Simulation summary

At the r²SCAN+rVV10 level, C20H16F8I4O4 (space group P-1) shows an electron density-of-states effective mass of 4.6 mₑ, an effective density of states for electrons at T = 300 K of 2.5e+20 cm⁻³, a splitting between the lowest and second-lowest conduction bands of 0.01 eV, an effective hole mass of 3.1 mₑ, a hole density-of-states effective mass of 4.8 mₑ and a hole effective density of states (Nv) at 300 K of 2.7e+20 cm⁻³.
At the DFT (r2SCAN) level, K2PuO4(O2) (space group C2/m) shows an electron density-of-states effective mass of 13 mₑ, an effective density of states for electrons at T = 300 K of 1.2e+21 cm⁻³, an E(next same-spin CB) − E(lowest CB) of 1.06 eV, an energy distance to the bottom of the conduction band of opposite spin of 1.09 eV, an effective hole mass of 3.3 mₑ and a hole density-of-states effective mass of 4.6 mₑ.
According to DFT (r2SCAN), Cu2TbGdO4 (space group P-3m1) has an electron density-of-states effective mass of 1.9 mₑ, an effective density of states for electrons at T = 300 K of 6.7e+19 cm⁻³, an E(next same-spin CB) − E(lowest CB) of 0.00 eV, an effective hole mass of 4.7 mₑ, a hole density-of-states effective mass of 14 mₑ and a hole effective density of states (Nv) at 300 K of 1.3e+21 cm⁻³.
At the r²SCAN+U+rVV10 level, RbMoCl6 (space group C2/c) shows an electron density-of-states effective mass of 4.1 mₑ, an effective density of states for electrons at T = 300 K of 2.1e+20 cm⁻³, an E(next same-spin CB) − E(lowest CB) of 0.00 eV, an energy distance to the bottom of the conduction band of opposite spin of 0.78 eV, an effective hole mass of 3.0 mₑ and a hole density-of-states effective mass of 2.0 mₑ.